SrTiO$_{3}$ with an amorphous structure, reaction Sr-O + H2O → Sr-OH + H-O of one molecule with one Sr-O bond, at one 2.59 Å bond picked as typical, with the attacked Sr bonded to 7 O, and the leaving O to 1 Ti and 3 Sr at angles of 106°, 110° and 118° to the bond, in the product / r2SCAN+rVV10 (remark: a learned potential made the glass; other bonds change too; the attacked bond doesn't fully break) / net charge on the attacked Sr by Bader partitioning: 1.62 e / QTAIM charge of the leaving O atom: -1.38 e / QTAIM charge of the molecule's O atom: -1.37 e / partial charge (Bader) on the transferred H: 0.63 e